Simulation summary

We ran r2SCAN on InGaBSb3 (Cc) (remark: doubtful) and found that its me* is 0.26 m_0. We ran r²SCAN+rVV10 on BiAlSe3 (R3m) and found that its me* is 0.30 m_0.